Relaxed structures from a DFT study of the etch step CH3Cl(g) → CH3 (on 1 O) + Cl (on 2 Zr) (CH3Cl breaking its C-Cl bond) on bare monoclinic ZrO2(001)

They can include metastable forms and reference structures, such as a clean host or a free molecule. Learned potentials proposed many of the starting structures, and made any amorphous part.

A slab (CClH3O64Zr32), relaxed in r2SCAN+rVV10 with the first 24 atoms held:
101
Lattice="10.2553 0 0 0 10.4642 0 0 0 25" pbc="T T F"
O 4.068 3.734 6
O 9.196 3.734 6
O 4.068 8.966 6
O 9.196 8.966 6
O 1.314 1.067 6.239
O 6.441 1.067 6.239
O 1.314 6.299 6.239
O 6.441 6.299 6.239
Zr 2.827 5.001 6.896
Zr 7.954 5.001 6.896
Zr 2.827 10.233 6.896
Zr 7.954 10.233 6.896
Zr 0.121 2.426 7.085
Zr 5.249 2.426 7.085
Zr 0.121 7.658 7.085
Zr 5.249 7.658 7.085
O 1.55 3.726 7.686
O 6.678 3.726 7.686
O 1.55 8.959 7.686
O 6.678 8.959 7.686
O 3.697 1.302 7.989
O 8.825 1.302 7.989
O 3.697 6.534 7.989
O 8.825 6.534 7.989
O 3.953 3.989 8.611
O 9.08 3.991 8.612
O 3.951 9.223 8.616
O 9.083 9.222 8.609
O 0.93 1.582 8.971
O 6.056 1.586 8.971
O 0.93 6.816 8.968
O 6.058 6.816 8.969
Zr 2.49 2.841 9.505
Zr 7.617 2.842 9.503
Zr 2.487 8.072 9.506
Zr 7.62 8.071 9.502
Zr 4.81 0.239 9.812
Zr 9.938 0.234 9.81
Zr 4.812 5.467 9.808
Zr 9.936 5.471 9.81
O 1.229 4.187 10.336
O 6.36 4.186 10.34
O 1.228 9.413 10.344
O 6.366 9.426 10.33
O 3.267 1.328 10.737
O 8.399 1.332 10.733
O 3.272 6.561 10.729
O 8.399 6.564 10.732
O 3.612 3.892 11.243
O 8.738 3.901 11.245
O 8.752 9.135 11.239
O 3.613 9.131 11.254
O 0.523 1.046 11.649
O 0.53 6.287 11.644
O 5.652 6.274 11.644
O 5.649 1.045 11.652
Zr 2.08 4.999 12.163
Zr 7.204 4.997 12.172
Zr 2.08 10.232 12.174
Zr 7.208 10.229 12.161
Zr 4.386 2.386 12.49
Zr 9.517 2.396 12.475
Zr 4.398 7.623 12.476
Zr 9.541 7.641 12.481
O 0.808 3.67 13.008
O 5.942 3.657 13.015
O 0.853 8.882 13.034
O 5.972 8.866 12.984
O 2.926 1.229 13.381
O 8.039 1.258 13.371
O 2.935 6.475 13.363
O 8.066 6.489 13.366
O 3.181 3.924 13.96
O 8.307 3.942 13.981
O 3.207 9.161 14.024
O 8.335 9.172 13.953
O 0.185 1.525 14.301
O 5.312 1.515 14.325
O 0.213 6.768 14.318
O 5.33 6.751 14.301
Zr 1.612 2.835 14.888
Zr 6.755 2.811 14.892
Zr 6.795 8.033 14.857
Zr 1.644 8.066 14.938
Zr 4.037 0.233 15.135
Zr 9.157 0.25 15.077
Zr 4.061 5.443 15.054
Zr 9.188 5.474 15.076
O 5.564 4.171 15.748
O 0.383 9.409 15.736
O 5.662 9.423 15.71
O 0.417 4.184 15.755
O 7.93 1.524 15.993
O 2.805 1.591 15.966
O 2.792 6.652 15.982
O 7.947 6.734 15.986
Cl 2.993 9.483 17.463
H 5.109 8.505 17.746
H 3.76 7.328 17.98
C 4.146 8.316 18.21
H 4.144 8.534 19.272

A slab (CClH3O64Zr32), relaxed in r2SCAN+rVV10 with the first 24 atoms held:
101
Lattice="10.2553 0 0 0 10.4642 0 0 0 25" pbc="T T F"
O 4.068 3.734 6
O 9.196 3.734 6
O 4.068 8.966 6
O 9.196 8.966 6
O 1.314 1.067 6.239
O 6.441 1.067 6.239
O 1.314 6.299 6.239
O 6.441 6.299 6.239
Zr 2.827 5.001 6.896
Zr 7.954 5.001 6.896
Zr 2.827 10.233 6.896
Zr 7.954 10.233 6.896
Zr 0.121 2.426 7.085
Zr 5.249 2.426 7.085
Zr 0.121 7.658 7.085
Zr 5.249 7.658 7.085
O 1.55 3.726 7.686
O 6.678 3.726 7.686
O 1.55 8.959 7.686
O 6.678 8.959 7.686
O 3.697 1.302 7.989
O 8.825 1.302 7.989
O 3.697 6.534 7.989
O 8.825 6.534 7.989
O 3.95 3.992 8.617
O 9.083 3.99 8.609
O 3.953 9.221 8.61
O 9.08 9.224 8.612
O 0.93 1.584 8.968
O 6.059 1.584 8.969
O 0.93 6.814 8.97
O 6.055 6.818 8.972
Zr 2.486 2.842 9.507
Zr 7.62 2.84 9.502
Zr 2.488 8.074 9.507
Zr 7.617 8.074 9.503
Zr 4.813 0.233 9.807
Zr 9.935 0.241 9.81
Zr 4.808 5.472 9.812
Zr 9.938 5.467 9.811
O 1.226 4.182 10.347
O 6.363 4.194 10.329
O 1.23 9.422 10.337
O 6.359 9.416 10.339
O 3.273 1.329 10.728
O 8.398 1.333 10.731
O 3.265 6.561 10.739
O 8.398 6.565 10.733
O 8.749 3.903 11.239
O 3.612 9.125 11.244
O 8.739 9.134 11.244
O 3.61 3.899 11.255
O 5.651 1.038 11.643
O 0.531 1.06 11.641
O 0.524 6.281 11.65
O 5.647 6.275 11.653
Zr 2.078 5 12.178
Zr 7.204 4.994 12.161
Zr 2.081 10.237 12.162
Zr 7.203 10.227 12.172
Zr 4.399 2.389 12.472
Zr 9.538 2.407 12.482
Zr 4.386 7.618 12.49
Zr 9.518 7.63 12.475
O 5.973 3.627 12.981
O 0.84 3.661 13.039
O 0.805 8.909 13.007
O 5.945 8.882 13.013
O 8.069 1.25 13.362
O 2.928 1.254 13.362
O 2.921 6.468 13.387
O 8.043 6.484 13.369
O 3.199 3.937 14.021
O 8.329 3.934 13.958
O 3.18 9.168 13.959
O 8.306 9.169 13.983
O 0.212 1.537 14.315
O 5.328 1.515 14.3
O 5.31 6.747 14.327
O 0.19 6.758 14.303
Zr 1.649 2.824 14.933
Zr 6.78 2.807 14.868
Zr 6.755 8.041 14.893
Zr 1.608 8.081 14.884
Zr 4.061 0.216 15.065
Zr 9.181 0.247 15.073
Zr 4.025 5.475 15.137
Zr 9.158 5.478 15.066
O 5.641 4.195 15.692
O 0.392 4.174 15.756
O 0.416 9.419 15.756
O 5.568 9.394 15.751
O 2.787 1.422 15.972
O 7.948 1.503 15.984
O 7.937 6.741 15.99
O 2.809 6.851 15.981
Cl 3.204 4.15 17.46
H 1.028 4.95 17.782
H 2.27 6.169 18.231
C 1.957 5.135 18.313
H 1.94 4.774 19.335

A slab (CClH3O64Zr32), relaxed in r2SCAN+rVV10 with the first 24 atoms held:
101
Lattice="10.2553 0 0 0 10.4642 0 0 0 25" pbc="T T F"
O 4.068 3.734 6
O 9.196 3.734 6
O 4.068 8.966 6
O 9.196 8.966 6
O 1.314 1.067 6.239
O 6.441 1.067 6.239
O 1.314 6.299 6.239
O 6.441 6.299 6.239
Zr 2.827 5.001 6.896
Zr 7.954 5.001 6.896
Zr 2.827 10.233 6.896
Zr 7.954 10.233 6.896
Zr 0.121 2.426 7.085
Zr 5.249 2.426 7.085
Zr 0.121 7.658 7.085
Zr 5.249 7.658 7.085
O 1.55 3.726 7.686
O 6.678 3.726 7.686
O 1.55 8.959 7.686
O 6.678 8.959 7.686
O 3.697 1.302 7.989
O 8.825 1.302 7.989
O 3.697 6.534 7.989
O 8.825 6.534 7.989
O 3.95 3.992 8.615
O 9.079 3.988 8.613
O 3.955 9.221 8.611
O 9.078 9.221 8.618
O 0.931 1.583 8.967
O 6.06 1.583 8.966
O 0.934 6.812 8.966
O 6.058 6.817 8.967
Zr 2.486 2.842 9.505
Zr 7.613 2.843 9.507
Zr 2.491 8.072 9.502
Zr 7.611 8.076 9.51
Zr 4.814 0.236 9.809
Zr 9.938 0.239 9.809
Zr 4.808 5.474 9.81
Zr 9.938 5.469 9.807
O 1.22 4.175 10.348
O 6.355 4.189 10.34
O 1.234 9.421 10.331
O 6.363 9.424 10.346
O 3.275 1.335 10.731
O 8.4 1.334 10.735
O 3.275 6.569 10.732
O 8.403 6.567 10.732
O 3.622 9.139 11.244
O 3.601 3.904 11.251
O 8.735 3.901 11.251
O 8.743 9.139 11.266
O 0.528 1.047 11.642
O 5.66 1.057 11.638
O 0.526 6.276 11.636
O 5.663 6.296 11.634
Zr 2.065 4.99 12.18
Zr 7.202 5.006 12.17
Zr 2.077 10.225 12.164
Zr 7.213 10.247 12.185
Zr 4.384 2.389 12.47
Zr 9.522 2.391 12.477
Zr 4.406 7.634 12.478
Zr 9.533 7.625 12.475
O 0.814 3.653 13.037
O 5.925 3.679 13.007
O 0.858 8.851 12.989
O 5.976 8.888 13.018
O 2.92 1.238 13.367
O 8.06 1.263 13.38
O 2.943 6.47 13.363
O 8.056 6.496 13.372
O 3.173 3.92 14.001
O 8.303 3.946 13.98
O 3.218 9.149 13.978
O 8.338 9.193 14.046
O 0.202 1.494 14.298
O 5.326 1.507 14.271
O 0.222 6.711 14.282
O 5.343 6.749 14.295
Zr 1.632 2.788 14.915
Zr 6.739 2.825 14.872
Zr 1.666 8.009 14.871
Zr 6.783 8.044 14.896
Zr 4.074 0.222 15.074
Zr 4.07 5.457 15.071
Zr 9.187 5.462 15.076
Zr 9.196 0.264 15.164
O 0.488 9.351 15.704
O 5.582 9.397 15.748
O 0.415 4.136 15.775
O 5.56 4.171 15.758
O 2.858 1.504 15.978
O 7.849 1.526 15.973
O 2.831 6.702 15.986
O 7.954 6.718 15.989
Cl 0.09 0.994 17.637
H 9.847 3.271 17.948
H 8.408 2.218 18.164
C 9.458 2.361 18.396
H 9.661 2.31 19.461
